{"compound": "two-layer vdW heterostructure stacked AbA BaB with WSe2 beneath H-MoSTe (S-Mo-Te from the bottom)", "system": "sites lettered from the bottom, anions in capitals, strained to a common lattice", "method": "optB86b-vdW", "remark": "not checked against measurements", "electrostatic potential step (vacuum above minus below) [mV]": 1347.8, "interlayer shear mode of rigid layers [cm-1]": 15.5, "interlayer breathing mode of rigid layers [cm-1]": 29.1}